Simulation summary

crystal & space group & system & functional & remark & result \\
\hline
YNbO4 & P2/c & (001) surface, 10.5 Å film & HSE06@PBE & - & EA 2.77 eV \\
ordered In₀.₂₅Ga₀.₇₅Te & P3m1, #156 & point defect Teᵢ (q = 0), 32-atom supercell, referenced to the pure elements & PBE+D3(BJ) & - & formation energy E_f 1.21 eV \\
ordered Cs₀.₅Rb₀.₅Br₀.₅I₀.₅ & I4/mmm, #139 & - & GGA-PBEsol & - & ΔE_f -1.75 eV per atom \\
Si9Ge3N16 & P1 & neutral N vacancy (site 6 of 16), 28-atom cell & GGA-PBE & doubtful & total spin moment m_s of the cell 0.500 μB; largest local magnetic moment (spin contribution) 0.082 μB \\